Calculated properties

We ran DFT-HSE06 on ZrTiSe₃Te (Cm, #8) (-3% biaxial strain in the (100) plane) and found that its calculated band gap Eg is 0.0 eV.
We ran DFT-r2SCAN on Mg₃Zn₃S₄Se₂ (P3m1, #156) (-1% uniaxial strain along [1-100]) and found that its calculated band gap Eg is 2.6 eV.